Simulation summary

[HISS] MgCoNi3O8 [R-3m] (remark: doubtful: the cell's symmetry or starting geometry may have kept it from a lower structure): electronic DOS in a window of about ±0.4 eV centered on the Fermi energy = 0.344 states/eV per atom
[r2SCAN+D3(BJ)] 2H-VS2 [P63/mmc]: theoretical E_g = 0.00 eV
[PBEsol+D3] magnesium aluminum oxide [Cmcm]: theoretical E_g = 5.11 eV
[LDA] WC-type tantalum monocarbide: theoretical E_g = 0.00 eV